First-principles data

near-interfacial V_O in an amorphous SiO2/InGaZnO4 bilayer, both layers amorphous (5.6 Å into the amorphous SiO2 from interface 2, at a site bonded to 2 Si) was studied in TASK (remark: one site in one model; one charge is only metastable; not converged with the cell's size; the same calculation in HSE06 missed its lab check), where its E(+2/+1) − EV, with EV of amorphous InGaZnO4 equals 2.84 eV.